First-principles data

Crystal & Symmetry & Functional & Result \\
\hline
ScZrGe2 & P2/c & DFT-r2SCAN & Sc-3d N(EF) per eV per Sc atom 0.49; Zr-4d N(EF) per eV per Zr atom 0.43; Ge-4s N(EF) per eV per Ge atom 0.010; Ge-4p N(EF) per eV per Ge atom 0.10 \\
Br4Cs2I2Zr & I4/mmm & r2SCAN+rVV10 & formation energy -1.77 eV per atom \\
CoTe6V2 & C2/m & r2SCAN+rVV10 & plasma energy 1.95 eV; r.m.s. Fermi speed 2.67 ×10⁵ m/s; λ × ρ0 40.4 ×10⁻¹⁶ Ω m²; plasma frequency along the direction where it is lowest 1.26 eV; maximum plasma energy ħω_p 2.58 eV; ρλ product along the best axis 25.0 ×10⁻¹⁶ Ω m² \\
BaSnOTe & Pnma & r2SCAN+rVV10 & pressure derivative of the band gap 17.2 meV/GPa; calculated bandgap volume deformation potential αV -0.60 eV; calculated logarithmic volume derivative of the minimum direct bandgap -0.60 eV; K 34.9 GPa \\